Simulation summary

Q: What does HSE give for a defect pair of a C substitutional on O and a Sr substitutional on Hf in HZO (HfZrO4) (Pc) (polar orthorhombic phase, Hf and Zr in alternate (001) planes, charge +1, spin 1/2, on the O site with 2 Hf and 2 Zr at a mean 2.19 Å, about C1 symmetry, nucleus: Hf with 6 O at 2.04 to 2.18 Å and 1 C at 2.36 Å, 2.36 Å from the atom with the most spin) (remark: this charge is never the stable one; the isotropic part lacks core polarization)?
A: The isotropic component of the ¹⁷⁷Hf hyperfine tensor is 3.87 MHz and the ¹⁷⁷Hf anisotropic hyperfine parameter b (A∥ = a + 2b) is 4.05 MHz.

Q: What does HISS give for a normal Ge–Ge bond carrying 2 additional H atoms close to the interface of Ge(001) with nitrided GeO2 (1.1 Å into the Ge from interface 2) (remark: one site in one model; its rebonding leaves an atom further out short of a bond; not checked against measurements)?
A: The total binding energy with respect to 2 isolated H atoms (positive = stable), with the charge state held at +1 is 5.08 eV.

Q: What does TASK on r2SCAN geometries give for BAs (F-43m) with 6.25% of the B atoms replaced by Zn (2.3×10²¹ cm⁻³) (periodic array of neutral dopants, at the undoped r2SCAN lattice, no spin-orbit coupling) (remark: not checked against measurements)?
A: The shift caused by doping in the lowest of the levels split from the top of the valence band is -1.446 eV, the lowest-sublevel spectral weight of the split valence band edge E_v is 12 %, the doping shift ΔE_v of the second-lowest-energy component of the split VB edge is 0.398 eV and the VBM spectral weight (second split component from the bottom) is 84 %.

Task: estimate the r²SCAN result for Y on Al's site in Ni2Al3 (P-3m1) (the lowest of the inequivalent sites).
Answer: QTAIM atomic charge q(Y) 1.48 e, local magnetic moment on Y 0 Bohr magnetons, relaxation volume 14.6 Å3, closest Y-Ni contact 2.48 Å and closest Y-Al contact 2.90 Å